Calculated properties

Calculations on Si-site Mn in 4H-silicon carbide (No. 186) (4H, Si(k) site, charge state +1, 2 unpaired electrons) with r²SCAN yield a Mn displacement from the ideal lattice site of 0.02 angstrom.